DFT results

Calculations on HfH<sub>2</sub>S<sub>2</sub> (C2/m, #12) (lattice parameters set to HfH<sub>2</sub>Se<sub>2</sub> values) with r2SCAN+D3(BJ) (remark: doubtful) yield a hole eff. mass (directional harmonic avg.) of 0.431 m0 and a Poisson's ratio from the Hill-averaged bulk and shear moduli of 0.124.
Calculations on Al<sub>2</sub>STe<sub>2</sub> (Imm2, #44) with OFR2 yield a hole eff. mass (directional harmonic avg.) of 0.571 m0.
Calculations on Ni<sub>2</sub>ZrSnO<sub>6</sub> (R3, #146) (FM) with DFT-HSE06 (remark: doubtful) yield a hole eff. mass (directional harmonic avg.) of 1.770 m0.
With DFT-PBEsol, we obtain for LiLuCl<sub>4</sub> (I4<sub>1</sub>/a, #88) (-1.2% isotropic strain within the (100) plane) (remark: doubtful) a hole eff. mass (directional harmonic avg.) of 1.549 m0.
With DFT-PBEsol, we obtain for PbGeTeO<sub>6</sub> (P-6c2, #188) (lattice parameters set to BaGeTeO<sub>6</sub> values) a hole eff. mass (directional harmonic avg.) of 0.740 m0.
With optB88-vdW, we obtain for In<sub>3</sub>Ga<sub>4</sub>P<sub>6</sub>As (Cm, #8) a hole eff. mass (directional harmonic avg.) of 0.156 m0.
Calculations on TlCu7O4 (C2/m) with DFT-r2SCAN yield a hole eff. mass (directional harmonic avg.) of 0.505 m0.
With DFT-r2SCAN, we obtain for LaMoN<sub>3</sub> (P2<sub>1</sub>/m, #11) (-2% isotropic strain within the (001) plane) (remark: doubtful) a hole eff. mass (directional harmonic avg.) of 1.347 m0.
With rev-vdW-DF2, we obtain for FeC<sub>4</sub>O<sub>4</sub> (Ibam, #72) a hole eff. mass (directional harmonic avg.) of 2.425 m0.
Calculations on C<sub>3</sub>H<sub>20</sub>N<sub>4</sub>Se<sub>10</sub> (Fmm2, #42) with HSE06+D3 (remark: doubtful) yield a hole eff. mass (directional harmonic avg.) of 2.852 m0.
With DFT-PBEsol, we obtain for CdZn7S6Se2 (P3m1) a hole eff. mass (directional harmonic avg.) of 0.376 m0.
With rSCAN, we obtain for BaSrZr2O6 (Imm2) (+1% uniaxial strain along [100]) (remark: doubtful) a hole eff. mass (directional harmonic avg.) of 2.406 m0.